Computed values

## B1 Cd1 Li1 S3 (P1), wavelength: 1550
at 1550 nm, r2SCAN carried to HSE06's gap by Miller's rule results
max. d_eff (phase-matched, λ = 1550 nm): 15.60 pm/V
squared phase-matched non-linear coefficient over refractive index cubed at 1550 nm: 23.83 pm²/V²
powder SHG coefficient at 1550 nm: 11.37 pm/V
max. d_SHG (all polarizations parallel, λ = 1550 nm): 18.43 pm/V

## NaSeCN (R3m), wavelength: 1550
at 1550 nm, r2SCAN carried to HSE06's gap by Miller's rule results
max. d_eff (phase-matched, λ = 1550 nm): 0.54 pm/V
squared phase-matched non-linear coefficient over refractive index cubed at 1550 nm: 0.082 pm²/V²
powder SHG coefficient at 1550 nm: 1.81 pm/V
co-polarized second-harmonic d coefficient at 1550 nm along the optimal direction: 3.83 pm/V

## chalcopyrite LiGaTe2 (I-42d), wavelength: 1550
at 1550 nm, r2SCAN carried to HSE06's gap by Miller's rule results
max. d_eff (phase-matched, λ = 1550 nm): 5.61 pm/V
squared phase-matched non-linear coefficient over refractive index cubed at 1550 nm: 1.822 pm²/V²
powder SHG coefficient at 1550 nm: 38.18 pm/V
co-polarized second-harmonic d coefficient at 1550 nm along the optimal direction: 52.17 pm/V